Calculated properties

4H-zinc sulphide, at 7.5 GPa by HSE06 hybrid DFT => computed electronic band gap 3.74 eV; vs experimental value: ZnS (4H, P63mc) at ambient pressure: band gap 3.85 eV
Pd₅Ti₃ (P4/mmm), (001) plane strained biaxially by +3% by N12 => computed electronic band gap 0.00 eV
NaSbO₂ (sodium antimonite) (C2/c) by r2SCAN meta-GGA => computed electronic band gap 1.78 eV
HfZrSn2S8 (Cm) by vdW-DF3-opt1 => computed electronic band gap 0.90 eV